NiZr2AsP (space group P63/mmc, hexagonal) / r2SCAN / volume: 16.7 Å³/atom
CoIr2Zr (space group P4/mmm, tetragonal), -1.2% (100) biaxial strain / HSE06 / volume: 14.2 Å³/atom